Calculated properties

formula, symmetry, case, theory, remark, result
CdGeN2, Pna21, -, r2SCAN meta-GGA, -, root mean square displacement (RMSD) of Cd along the crystallographic a axis at 298 K 0.081 Å; √⟨u_b²⟩ of Cd at 298 K 0.076 Å; r.m.s. amplitude of thermal vibration of Cd along the c-axis at T = 298 K 0.079 Å; root mean square displacement (RMSD) of Ge along the crystallographic a axis at 298 K 0.059 Å; √⟨u_b²⟩ of Ge at 298 K 0.058 Å; r.m.s. amplitude of thermal vibration of Ge along the c-axis at T = 298 K 0.058 Å
Rh₅Sc₃B₂, P4/mbm, -, r2SCAN meta-GGA, -, energy of the highest-frequency phonon mode 78 meV
Y₃AsO₇, Cmcm, positive charge carriers (holes), r2SCAN + spin-orbit coupling, -, peak relaxation-time-normalized power factor at room temperature 6.2 ×10¹⁰ W/(m K² s); peak relaxation-time-normalized power factor at 600 K 14 ×10¹⁰ W/(m K² s); peak relaxation-time-normalized power factor at 900 K 19 ×10¹⁰ W/(m K² s)
Sr2TmNbO6, Imm2, -, r2SCAN meta-GGA, has imaginary modes, wavenumber of the most imaginary phonon mode -169 1/cm; phonon cut-off frequency ν_max 859 1/cm
lithium gadolinium borate (Li₆Gd(BO₃)₃), P2₁/c, for T = 300 K, r2SCAN meta-GGA, -, median mean free path of heat-carrying phonons 20 nm; median heat-carrier speed 3.0 km/s; median phonon lifetime (heat-carrying modes) 5.9 ps
FeSr₂O₃Cl, P4/nmm, -, r2SCAN+U and HSE06, -, max. polar LO freq. 687 1/cm
GaScCa₂S₅, Cmc2₁, conduction electrons, r2SCAN + spin-orbit coupling, -, absolute Seebeck coefficient S(T = 300 K) at doping level N = 1e+18 cm⁻³ -464 uV/K; absolute Seebeck coefficient S(T = 300 K) at doping level N = 1e+19 cm⁻³ -270 uV/K; absolute Seebeck coefficient S(T = 300 K) at doping level N = 1e+20 cm⁻³ -109 uV/K; absolute Seebeck coefficient S(T = 300 K) at doping level N = 1e+21 cm⁻³ -22 uV/K
AuK₃Se₂, R3̄c, conduction electrons, r2SCAN + spin-orbit coupling, -, absolute Seebeck coefficient S(T = 900 K) at doping level N = 1e+18 cm⁻³ -562 uV/K; absolute Seebeck coefficient S(T = 900 K) at doping level N = 1e+19 cm⁻³ -365 uV/K; absolute Seebeck coefficient S(T = 900 K) at doping level N = 1e+20 cm⁻³ -178 uV/K; absolute Seebeck coefficient S(T = 900 K) at doping level N = 1e+21 cm⁻³ -49 uV/K